First-principles data

[PBEsol] substitutional S on Ni sites at the (111) twin boundary of MnP-type NiSi, one solute per 1.14 nm² of boundary area (remark: not checked against measurements): segregation energy from a substitutional site in bulk NiSi (negative if bound) (most stable site) = -1.56 eV